{"formula": "titanium disilicide", "sg": "Cmcm, #63", "case": "C49 structure with a < c < b, shear stress on (010) along [001] only, all other components zero", "xc": "DFT (r2SCAN)", "shear stress based on instantaneous area at a shear strain γ of 1.4% [GPa]": 1.81, "shear stress based on instantaneous area at a shear strain γ of 3.5% [GPa]": 4.49, "shear stress based on instantaneous area at a shear strain γ of 7% [GPa]": 8.76, "shear stress based on instantaneous area at a shear strain γ of 10.5% [GPa]": 12.5, "shear stress based on instantaneous area at a shear strain γ of 14% [GPa]": 15.3, "shear stress based on instantaneous area at a shear strain γ of 17.5% [GPa]": 16.4}
{"formula": "Co", "sg": "Fm-3m", "case": "in shear on (111) along [11-2], other stresses relaxed", "xc": "DFT (r2SCAN)", "remark": "past the first instability in PBEsol", "shear stress based on instantaneous area at a shear strain γ of 10.5% [GPa]": 4.69, "shear stress based on instantaneous area at a shear strain γ of 12.2% [GPa]": 4.60, "shear stress based on instantaneous area at a shear strain γ of 14% [GPa]": 2.86}
{"formula": "Mo3Al", "sg": "Pm-3n, #223", "case": "Cr3Si-type phase, under pure shear stress on (011) along [100]", "xc": "RPBE", "shear stress based on instantaneous area at a shear strain γ of 21% [GPa]": 18.5, "shear stress based on instantaneous area at a shear strain γ of 24.5% [GPa]": 20.3, "shear stress based on instantaneous area at a shear strain γ of 28% [GPa]": 21.6, "shear stress based on instantaneous area at a shear strain γ of 31.5% [GPa]": 21.9, "shear stress based on instantaneous area at a shear strain γ of 35% [GPa]": 21.1}
{"formula": "dinickel silicide", "sg": "Pnma, #62", "case": "structure type Co2Si, b < a < c, shear plane (101), shear direction [010], all other σij = 0", "xc": "DFT (PBEsol)", "shear stress based on instantaneous area at a shear strain γ of 1.4% [GPa]": 1.00, "shear stress based on instantaneous area at a shear strain γ of 3.5% [GPa]": 2.48, "shear stress based on instantaneous area at a shear strain γ of 7% [GPa]": 4.84, "shear stress based on instantaneous area at a shear strain γ of 10.5% [GPa]": 6.81, "shear stress based on instantaneous area at a shear strain γ of 14% [GPa]": 8.14, "shear stress based on instantaneous area at a shear strain γ of 15.8% [GPa]": 8.47}
{"formula": "indium arsenide", "sg": "F-43m, #216", "case": "fully relaxed (111)[-1-12] shear deformation", "xc": "DFT (PBEsol)", "shear stress based on instantaneous area at a shear strain γ of 1.4% [GPa]": 0.30, "shear stress based on instantaneous area at a shear strain γ of 3.5% [GPa]": 0.77, "shear stress based on instantaneous area at a shear strain γ of 7% [GPa]": 1.61, "shear stress based on instantaneous area at a shear strain γ of 10.5% [GPa]": 2.51, "shear stress based on instantaneous area at a shear strain γ of 14% [GPa]": 3.39, "shear stress based on instantaneous area at a shear strain γ of 17.5% [GPa]": 4.24}
{"formula": "aluminum nitride", "sg": "P6_3mc, #186", "case": "ordered alloy with boron at a site fraction x = 1/4 on the aluminum sublattice, wurtzite-type Al3BN4, charge-neutral Cm cell, B ordered in full (0001) layers, (10-10)[-12-10] shear with the remaining stresses relaxed to zero", "xc": "RPBE", "remark": "the cell distorts with no load, and only one orientation of that was followed; B has broken a bond, so the cell is no longer wurtzite", "shear stress based on instantaneous area at a shear strain γ of 1.4% [GPa]": 1.17, "shear stress based on instantaneous area at a shear strain γ of 3.5% [GPa]": 2.90, "shear stress based on instantaneous area at a shear strain γ of 7% [GPa]": 5.58, "shear stress based on instantaneous area at a shear strain γ of 10.5% [GPa]": 7.84, "shear stress based on instantaneous area at a shear strain γ of 14% [GPa]": 9.60, "shear stress based on instantaneous area at a shear strain γ of 17.5% [GPa]": 10.7}
{"formula": "CuBe", "sg": "Pm-3m, #221", "case": "fully relaxed (110)[1-11] shear deformation", "xc": "DFT (r2SCAN)", "shear stress based on instantaneous area at a shear strain γ of 1.4% [GPa]": 0.73, "shear stress based on instantaneous area at a shear strain γ of 3.5% [GPa]": 1.67, "shear stress based on instantaneous area at a shear strain γ of 7% [GPa]": 3.00, "shear stress based on instantaneous area at a shear strain γ of 10.5% [GPa]": 4.04, "shear stress based on instantaneous area at a shear strain γ of 12.2% [GPa]": 4.14, "shear stress based on instantaneous area at a shear strain γ of 14% [GPa]": 4.31}
{"formula": "molybdenum disilicide", "sg": "P6_222, #180", "case": "C40 structure, (0001)[-12-10] shear, all other stress components relaxed", "xc": "RPBE", "remark": "treated as a metal, though r2SCAN gives it a small gap", "shear stress based on instantaneous area at a shear strain γ of 24.5% [GPa]": 0.42}
{"formula": "germanium", "sg": "Fd-3m, #227", "case": "ordered alloy with gallium at a site fraction x = 1/16 on the germanium sublattice, charge-neutral Ge15Ga cell with F-43m symmetry, sheared on the (111) plane in the [11-2] direction, remaining stresses relaxed to zero", "xc": "DFT (r2SCAN)", "shear stress based on instantaneous area at a shear strain γ of 21% [GPa]": 5.78, "shear stress based on instantaneous area at a shear strain γ of 24.5% [GPa]": 6.11, "shear stress based on instantaneous area at a shear strain γ of 28% [GPa]": 6.20, "shear stress based on instantaneous area at a shear strain γ of 31.5% [GPa]": 6.16, "shear stress based on instantaneous area at a shear strain γ of 35% [GPa]": 5.98}
{"formula": "gallium nitride", "sg": "P6_3mc, #186", "case": "ordered alloy with indium at a site fraction x = 1/4 on the gallium sublattice, B4 (wurtzite) lattice, electrically neutral P3m1 cell of Ga3InN4, layered ordering with all-In (0001) planes, [-12-10] shear deformation on (10-10), all other stresses held at zero", "xc": "RPBE", "shear stress based on instantaneous area at a shear strain γ of 1.4% [GPa]": 1.16, "shear stress based on instantaneous area at a shear strain γ of 3.5% [GPa]": 2.89, "shear stress based on instantaneous area at a shear strain γ of 7% [GPa]": 5.65, "shear stress based on instantaneous area at a shear strain γ of 10.5% [GPa]": 8.17, "shear stress based on instantaneous area at a shear strain γ of 14% [GPa]": 10.4, "shear stress based on instantaneous area at a shear strain γ of 17.5% [GPa]": 12.1}
{"formula": "Zr", "sg": "P63/mmc", "case": "in shear on (0001) along [1-100], other stresses relaxed", "xc": "RPBE", "shear stress based on instantaneous area at a shear strain γ of 1.4% [GPa]": 0.40, "shear stress based on instantaneous area at a shear strain γ of 3.5% [GPa]": 0.98, "shear stress based on instantaneous area at a shear strain γ of 7% [GPa]": 1.86, "shear stress based on instantaneous area at a shear strain γ of 10.5% [GPa]": 2.61, "shear stress based on instantaneous area at a shear strain γ of 14% [GPa]": 3.12, "shear stress based on instantaneous area at a shear strain γ of 15.8% [GPa]": 3.23}
{"formula": "NbN", "sg": "Fm-3m", "case": "in shear on (111) along [-1-12], other stresses relaxed", "xc": "DFT (PBEsol)", "remark": "in r2SCAN the structure is unstable, or nearly so, even before it's strained", "shear stress based on instantaneous area at a shear strain γ of 21% [GPa]": 23.7, "shear stress based on instantaneous area at a shear strain γ of 24.5% [GPa]": 25.5, "shear stress based on instantaneous area at a shear strain γ of 28% [GPa]": 26.8, "shear stress based on instantaneous area at a shear strain γ of 30.2% [GPa]": 27.1, "shear stress based on instantaneous area at a shear strain γ of 31.5% [GPa]": 27.1, "shear stress based on instantaneous area at a shear strain γ of 33.2% [GPa]": 26.5}
{"formula": "trinickel aluminide", "sg": "Pm-3m, #221", "case": "L12, (111)[1-10] shear, remaining stress components relaxed to zero", "xc": "RPBE", "shear stress based on instantaneous area at a shear strain γ of 1.4% [GPa]": 0.82, "shear stress based on instantaneous area at a shear strain γ of 3.5% [GPa]": 1.99, "shear stress based on instantaneous area at a shear strain γ of 7% [GPa]": 3.64, "shear stress based on instantaneous area at a shear strain γ of 10.5% [GPa]": 4.63, "shear stress based on instantaneous area at a shear strain γ of 12.2% [GPa]": 4.78, "shear stress based on instantaneous area at a shear strain γ of 13.1% [GPa]": 4.80}
{"formula": "niobium trialuminide", "sg": "I4/mmm, #139", "case": "tI8 D0₂₂, shear loading on (001) toward [010], all other stresses relaxed", "xc": "DFT (r2SCAN)", "shear stress based on instantaneous area at a shear strain γ of 21% [GPa]": 18.8}
{"formula": "zirconium trialuminide", "sg": "I4/mmm, #139", "case": "D0₂₃, shear on the (001) plane in the [110] direction, remaining stress components relaxed to zero", "xc": "RPBE", "shear stress based on instantaneous area at a shear strain γ of 1.4% [GPa]": 1.12, "shear stress based on instantaneous area at a shear strain γ of 3.5% [GPa]": 2.78, "shear stress based on instantaneous area at a shear strain γ of 7% [GPa]": 5.42, "shear stress based on instantaneous area at a shear strain γ of 10.5% [GPa]": 7.74, "shear stress based on instantaneous area at a shear strain γ of 14% [GPa]": 9.70, "shear stress based on instantaneous area at a shear strain γ of 17.5% [GPa]": 11.1}
{"formula": "cobalt aluminide", "sg": "Pm-3m, #221", "case": "sheared along [001] on (110) with all other stress components relaxed to a constant 2 GPa hydrostatic tension, stress and strain in excess of their hydrostatic values", "xc": "DFT (r2SCAN)", "remark": "run without spin, though a magnetic state lies lower at the highest stress", "shear stress based on instantaneous area at a shear strain γ of 1.4% [GPa]": 2.24, "shear stress based on instantaneous area at a shear strain γ of 3.5% [GPa]": 5.55, "shear stress based on instantaneous area at a shear strain γ of 7% [GPa]": 10.8, "shear stress based on instantaneous area at a shear strain γ of 10.5% [GPa]": 15.3, "shear stress based on instantaneous area at a shear strain γ of 14% [GPa]": 19.1, "shear stress based on instantaneous area at a shear strain γ of 17.5% [GPa]": 21.9}
{"formula": "tantalum trialuminide", "sg": "I4/mmm, #139", "case": "tI8 D0₂₂, shear loading on (001) toward [110], all other stresses relaxed", "xc": "RPBE", "remark": "past the first instability in r2SCAN", "shear stress based on instantaneous area at a shear strain γ of 21% [GPa]": 14.6, "shear stress based on instantaneous area at a shear strain γ of 24.5% [GPa]": 14.8, "shear stress based on instantaneous area at a shear strain γ of 28% [GPa]": 14.7, "shear stress based on instantaneous area at a shear strain γ of 31.5% [GPa]": 14.6, "shear stress based on instantaneous area at a shear strain γ of 35% [GPa]": 14.2}
{"formula": "indium oxide", "sg": "Ia-3, #206", "case": "bixbyite-type, (011)[1-11] shear, remaining stresses relaxed", "xc": "DFT (r2SCAN)", "shear stress based on instantaneous area at a shear strain γ of 21% [GPa]": 11.9, "shear stress based on instantaneous area at a shear strain γ of 24.5% [GPa]": 12.6, "shear stress based on instantaneous area at a shear strain γ of 28% [GPa]": 12.2}
{"formula": "boron phosphide", "sg": "F-43m, #216", "case": "fully relaxed (111)[11-2] shear deformation", "xc": "DFT (r2SCAN)", "shear stress based on instantaneous area at a shear strain γ of 42% [GPa]": 29.4, "shear stress based on instantaneous area at a shear strain γ of 45.5% [GPa]": 29.2, "shear stress based on instantaneous area at a shear strain γ of 46.4% [GPa]": 28.3, "shear stress based on instantaneous area at a shear strain γ of 47.2% [GPa]": 25.8}
{"formula": "zirconium nitride", "sg": "Fm-3m, #225", "case": "fully relaxed (001)[100] shear deformation", "xc": "RPBE", "shear stress based on instantaneous area at a shear strain γ of 1.4% [GPa]": 1.62, "shear stress based on instantaneous area at a shear strain γ of 3.5% [GPa]": 4.04, "shear stress based on instantaneous area at a shear strain γ of 7% [GPa]": 8.23, "shear stress based on instantaneous area at a shear strain γ of 10.5% [GPa]": 12.6, "shear stress based on instantaneous area at a shear strain γ of 14% [GPa]": 17.1, "shear stress based on instantaneous area at a shear strain γ of 17.5% [GPa]": 21.3}
{"formula": "tungsten carbide", "sg": "P-6m2, #187", "case": "WC-type, (0001)[1-100] shear under a constant hydrostatic pressure of 4 GPa, other stress components relaxed, stress and strain relative to the hydrostatic state", "xc": "DFT (r2SCAN)", "shear stress based on instantaneous area at a shear strain γ of 1.4% [GPa]": 4.58, "shear stress based on instantaneous area at a shear strain γ of 3.5% [GPa]": 11.4, "shear stress based on instantaneous area at a shear strain γ of 7% [GPa]": 22.1, "shear stress based on instantaneous area at a shear strain γ of 10.5% [GPa]": 31.2, "shear stress based on instantaneous area at a shear strain γ of 12.2% [GPa]": 34.7, "shear stress based on instantaneous area at a shear strain γ of 14% [GPa]": 37.1}
{"formula": "disilicon dinitride oxide", "sg": "Cmc2_1, #36", "case": "sinoite structure, axes c < b < a, shear on (100) along [001], other stresses relaxed", "xc": "DFT (r2SCAN)", "shear stress based on instantaneous area at a shear strain γ of 1.4% [GPa]": 0.90, "shear stress based on instantaneous area at a shear strain γ of 3.5% [GPa]": 2.25, "shear stress based on instantaneous area at a shear strain γ of 7% [GPa]": 4.51, "shear stress based on instantaneous area at a shear strain γ of 10.5% [GPa]": 6.78, "shear stress based on instantaneous area at a shear strain γ of 14% [GPa]": 9.08, "shear stress based on instantaneous area at a shear strain γ of 17.5% [GPa]": 11.4}
{"formula": "gallium arsenide", "sg": "F-43m, #216", "case": "ordered alloy with aluminum at a site fraction x = 1/8 on the gallium sublattice, charge-neutral Ga7AlAs8 cell with F-43m symmetry, sheared on the (111) plane in the [11-2] direction, remaining stresses relaxed to zero", "xc": "DFT (r2SCAN)", "shear stress based on instantaneous area at a shear strain γ of 21% [GPa]": 5.45, "shear stress based on instantaneous area at a shear strain γ of 24.5% [GPa]": 5.89, "shear stress based on instantaneous area at a shear strain γ of 28% [GPa]": 6.17, "shear stress based on instantaneous area at a shear strain γ of 31.5% [GPa]": 6.34, "shear stress based on instantaneous area at a shear strain γ of 35% [GPa]": 6.34, "shear stress based on instantaneous area at a shear strain γ of 38.5% [GPa]": 6.34}
{"formula": "indium phosphide", "sg": "F-43m, #216", "case": "ordered alloy with tin at a site fraction x = 1/8 on the indium sublattice, charge-neutral In7SnP8 cell with F-43m symmetry, sheared on the (111) plane in the [11-2] direction, remaining stresses relaxed to zero", "xc": "DFT (r2SCAN)", "shear stress based on instantaneous area at a shear strain γ of 21% [GPa]": 2.50, "shear stress based on instantaneous area at a shear strain γ of 24.5% [GPa]": 2.82, "shear stress based on instantaneous area at a shear strain γ of 28% [GPa]": 3.08, "shear stress based on instantaneous area at a shear strain γ of 31.5% [GPa]": 3.28, "shear stress based on instantaneous area at a shear strain γ of 35% [GPa]": 3.41, "shear stress based on instantaneous area at a shear strain γ of 38.5% [GPa]": 3.50}